formula  system  theory  remark  reaction energy for uptake of the ligand [eV]
bare (111) facet of Cu2O  reaction Cu* + CH3COOH(g) → Cu(CH3COO)* + H* (on O) at a top Cu atom (originally bonded to 1 O), 1.24 nm² surface cell  r2SCAN+rVV10  not checked against measurements; a state may be metastable; another spin state is close in energy; its electronic state is in doubt  -1.46